Computed values

[r2SCAN] excess fluorine atom in a-Ta₅₀C₂₅N₂₅, mean across supercells (remark: not checked against measurements; a site's energy may be too low, if the glass itself settled; a most stable site has a host atom moved to another place, and a lower one may have been missed; the glass itself settled at a site, which makes this unsure; a learned potential made the glass): zero-point energy correction to E_sol at the most stable site, F₂(g) reference = 0.03 eV
[r2SCAN] excess chlorine atom in a-W₂N, mean across supercells (remark: not checked against measurements; the glass itself settled at a site, which makes this unsure; a cell of the glass isn't fully settled; a most stable site has a host atom moved to another place, and a lower one may have been missed; a learned potential made the glass): zero-point energy correction to E_sol at the most stable site, Cl₂(g) reference = 0.04 eV
[r2SCAN] an extra N atom in amorphous Ta50Si20N30, mean over cells (remark: not checked against measurements; the glass itself settled at a site, which makes this unsure; a learned potential made the glass): zero-point energy correction to E_sol at the most stable site, N₂(g) reference = 0.03 eV